Crystal; Space group; Case; lab value; Functional; Result
Sc4IrAl3; Pmmm; -; -; r2SCAN; bulk modulus 98 GPa
corundum-type Ti2O3; R-3c; -; shear modulus = 94.5 GPa; r2SCAN; "rigidity modulus 96 GPa; E-modulus 254 GPa"
Cd5TeSe4(211); I-4; -; -; r2SCAN; surface energy σ 0.47 J/m^2
La3SiTe2(010); Fddd; -; -; r2SCAN+rVV10; work function Φ 3.08 eV
CuP2Se; Pbca; -; -; HSE06; "calculated smallest valence-to-conduction band separation at the same k-point 1.61 eV; calculated Eg (with SOC) 1.52 eV"
CuAlTeSe; I2_12_12_1; -; -; HSE06; "calculated smallest valence-to-conduction band separation at the same k-point 1.83 eV; calculated Eg (with SOC) 1.67 eV"
Lu3Fe2Si3; Cmcm; -; -; r2SCAN; magnetic moment per atom 0.00 μB per atom
NiAs-type TiSb; P63/mmc; double counting: fixed, bands: r2scan, kelvin: 600; -; r2SCAN+DMFT at 600 K with a fixed double counting; DMFT magnetic-ion character of the band-edge states (lesser of the two edge values, 0 if there is no gap or a broad band defines it) 0.00 %
LuBi2O4Br; P4/mmm; -; -; r2SCAN; "density 8.94 g/cm³; energy relative to competing phases -49 meV per atom; atomization energy per atom 4.85 eV per atom"
Ti3Ni4As4; Pm; -; -; r2SCAN+DMFT at 600 K with a fixed double counting; DMFT magnetic-ion character of the band-edge states (lesser of the two edge values, 0 if there is no gap or a broad band defines it) 0.00 %
EuMg2H6; P4/mmm; -; -; r2SCAN; bulk modulus 45 GPa
BaSiSe3; C2/m; -; -; AFQMC on the volume (with the RPA's size correction); "B0 (AFQMC) 29.3 GPa; volume from auxiliary-field quantum Monte Carlo 28.13 Å3/atom; auxiliary-field quantum Monte Carlo correction to the volume -0.6 %"
Zr2TiN2; C2/m; -; -; r2SCAN; "rigidity modulus 123 GPa; E-modulus 306 GPa"
monoclinic NaNiO2; -; -; -; G₀W₀@HSE06; "spin-conserving Eg^dir (G0W0/HSE06) 3.07 eV; spin splitting of the conduction band edge (HSE06+G0W0) 0.00 eV; G₀W₀(HSE06) fundamental gap 2.75 eV; valence band edge spin splitting (HSE06+G0W0) 0.00 eV"
Sr3AsN; Pm-3m; (110) surface; -; r2SCAN; ionization energy 1.73 eV
melilite-type Ca2BeSi2O7; -; -; -; r2SCAN; bulk modulus 118 GPa
AgMnAs2O7; P1; -; -; HSE06; formation energy -1.22 eV per atom
Sr2NiRh2(010); Cmce; -; -; PBEsol; surface energy σ 0.75 J/m^2
ScC; I4/mmm; -; ScC (Fm-3m): density = 3.59 g/cm³; r2SCAN; "density 3.37 g/cm³; atomization energy per atom 6.01 eV per atom; N(EF) 0.357 per eV per atom"
LaMo2O6; P2_1; -; -; r2SCAN+U; mean atomic volume 14.0 Å3/atom
LaO(NO3); Pmmn; -; -; r2SCAN; formation energy -1.80 eV per atom
K4BaNb5O15; C2/m; -; -; r2SCAN; magnetic moment per atom 0.00 μB per atom
LiNbO2; P63/mmc; element: Li; -; r2SCAN; calculated electronic band gap of the fully Li-deintercalated structure 0.00 eV
CaZrN2; R-3m; -; -; AFQMC on cohesion (with the RPA's size correction); "E_coh (AFQMC) 6.18 eV per atom; ratio of the correlation contribution to the total cohesive energy 41 %"